trigonal Ti2W(21-30) (space group P-3m1) by r2SCAN → specific surface energy 2.4 J m⁻²
tetragonal Pt4Zn3Al(112) (space group I4/mmm) by r2SCAN → specific surface energy 1.6 J m⁻²
cubic Zr3AlO(111) (space group Pm-3m) by r2SCAN+rVV10 → specific surface energy 1.7 J m⁻²
orthorhombic CaMoO3(100) (space group Pnma) by r2SCAN+U+rVV10 → specific surface energy 1.6 J m⁻²
orthorhombic RbNdZnSe3(130) (space group Cmcm) by r2SCAN → specific surface energy 0.3 J m⁻²
tetragonal V2FeGe(001) (space group P42/mmc) by r2SCAN → specific surface energy 2.4 J m⁻²
cubic Nb2ReOs(111) (space group Fm-3m) by r2SCAN → specific surface energy 3.0 J m⁻²
Sc5Si3 (space group P63/mcm), (10-10) surface by PBEsol → specific surface energy 1.7 J m⁻²
Ni2SiO4 spinel(100) by r2SCAN+U (remark: may be polar) → specific surface energy 2.4 J m⁻²
tetragonal ordered Ba3Ge0.125Si0.875O5(100) (space group I-4m2) by r2SCAN → specific surface energy 1.0 J m⁻²
tetragonal Ru4Al3B2(310) (space group P4/mmm) by r2SCAN → specific surface energy 2.5 J m⁻²
Ti2VO4 (space group Fdd2), (010) surface by r2SCAN → specific surface energy 1.4 J m⁻²
CaBe2Ge2-type LaPt2Ge2(102) by r2SCAN+rVV10 → specific surface energy 1.5 J m⁻²
monoclinic Hg2CdS3(13-3) (space group Cc) by r2SCAN+rVV10 → specific surface energy 0.4 J m⁻²
Y2Zr3Si4 (space group P41212), (101) surface by r2SCAN+rVV10 → specific surface energy 1.9 J m⁻²
tetragonal Zr3Si(510) (space group P42/n) by PBEsol → specific surface energy 2.0 J m⁻²